Computed values

Ge(OH)3-Cl dissolved in H2O, reactant, before attack at the bond written as a dash by B3LYP-D4/C-PCM → Ge(central)–Cl(leaving) bond length 2.171 Å
the gas-phase ligand exchange GeCl4 + SiH(CH3)3 → GeHCl3 + SiCl(CH3)3 by ωB97X-D3(BJ) → internuclear separation of the reacting Ge–Cl bond in the first reactant 2.11 Å, Mayer's bond order for the reacting germanium-chlorine bond in the first-listed reactant 1.12, q(Ge) (Hirshfeld, reactant 1) 0.42 e, R_Si–H (reacting bond in reactant 2) 1.49 Å, Mayer bond order of the reacting Si-H bond in the second reactant 0.94, net atomic charge of Si in the second reactant from Hirshfeld analysis 0.36 e
gaseous GeCl(OH)3⁻, doublet, anion of: chlorotrihydroxygermane by ωB97X-D3(BJ) → d(Ge–Cl) 2.636 Å, distance from the Ge centre to the nearest ligand O atom 1.805 Å, longest Ge(center)–O(ligand) distance 1.838 Å, narrowest Cl–Ge–O angle 87 degrees, widest angle at germanium between Ge–Cl and Ge–O bonds 170 degrees, minimum bond angle θ(O–Ge–O) 96 degrees